GGA-PBEsol run on LiSnBr₃(112̄0) surface [R3c], 10.8 Å film finished: average nearest-neighbor distance ⟨dNN⟩ = 2.631 Å, film thickness t from the outermost nuclear positions = 9.777 Å, smallest interatomic separation = 2.514 Å
GGA-PBEsol run on Ba₂ZnIn, (110) slab, about 14 Å thick, with Sr for the outermost Ba finished: average nearest-neighbor distance ⟨dNN⟩ = 3.364 Å, thickness between the outermost atoms = 11.34 Å, first-neighbor distance from a substitutional site to the film's host atoms = 3.310 Å
r²SCAN run on rutile (TiO₂), (110) surface plane, 6.5 Å film finished: average nearest-neighbor distance ⟨dNN⟩ = 1.853 Å, film thickness t from the outermost nuclear positions = 5.980 Å, smallest interatomic separation = 1.776 Å
HSE06 run on CsK₂At₃(101̄0) surface [P3̄m1], 4.5 Å film finished: average nearest-neighbor distance ⟨dNN⟩ = 3.430 Å, film thickness t from the outermost nuclear positions = 4.446 Å, smallest interatomic separation = 3.303 Å
r²SCAN run on Hf₄TaN₄(001) surface [I4/m], 6.8 Å film finished: average nearest-neighbor distance ⟨dNN⟩ = 2.185 Å, film thickness t from the outermost nuclear positions = 4.734 Å, smallest interatomic separation = 2.165 Å
GGA-PBEsol run on WPt₅Zn₄(101) surface [P4/mmm], 8.3 Å film finished: average nearest-neighbor distance ⟨dNN⟩ = 2.581 Å, film thickness t from the outermost nuclear positions = 8.057 Å, smallest interatomic separation = 2.542 Å
r²SCAN run on ScZrSnC [P63mc], (11-20) surface, 8.3 Å film finished: average nearest-neighbor distance ⟨dNN⟩ = 2.405 Å, film thickness t from the outermost nuclear positions = 6.653 Å, smallest interatomic separation = 2.119 Å
HSE06+D3 run on TiP₂S₆ [R3], two-dimensional (2D) nanosheet, 2 layers finished: average nearest-neighbor distance ⟨dNN⟩ = 2.067 Å, thickness between the outermost atoms = 9.835 Å, mean layer spacing = 6.623 Å
r²SCAN run on NbAuAl(112̄0) surface [P6̄m2], 10.9 Å film finished: average nearest-neighbor distance ⟨dNN⟩ = 2.646 Å, film thickness t from the outermost nuclear positions = 8.985 Å, smallest interatomic separation = 2.471 Å
GGA-PBEsol run on SrCo₂Ga₂(100) surface [P4/nmm], 4.2 Å film finished: average nearest-neighbor distance ⟨dNN⟩ = 2.446 Å, film thickness t from the outermost nuclear positions = 2.974 Å, smallest interatomic separation = 2.288 Å
GGA-PBEsol run on TiCoNiCu, (110) slab, about 8 Å thick, with Al for the outermost Cu finished: average nearest-neighbor distance ⟨dNN⟩ = 2.401 Å, thickness between the outermost atoms = 6.806 Å, first-neighbor distance from a substitutional site to the film's host atoms = 2.477 Å
r²SCAN run on TiNbSi4 [C2/m], (100) surface, 20.4 Å film finished: average nearest-neighbor distance ⟨dNN⟩ = 2.515 Å, film thickness t from the outermost nuclear positions = 18.98 Å, smallest interatomic separation = 2.354 Å